Simulation summary

* Ru(0001) with one hcp-bound O atom per four top-layer Ru atoms (2×2 periodicity), Ru atom (in C10H9Ru; bonded to 10 C) of the adsorbed product of the step RuCp2 → C10H9Ru* + H* (RuCp2 dissociates at a C-H bond of a ring), surface coverage 0.99 nm⁻²: PBEsol ΔSCF on r2SCAN+rVV10 geometries (remark: its lab check passed, but had no case like this; the product may have lower forms; less sure for a transition metal in a compound) binding energy of the Ru 3d5/2 photoemission line (zero at the Fermi level, calibrated using one measured line) 280.00 eV, ΔEB(Ru 3d5/2) relative to the substrate line 0.01 eV